Calculated properties

Calculations on complex of one oxygen vacancy and 2 fluorine atoms near the m-HfO2(001)/a-SiO2 interface (2.0 Å into the a-SiO2 from interface 1) with HISS (remark: one site in one model; shallow levels aren't counted) yield a stable charge across the gap of monoclinic HfO2 of 0.00 e.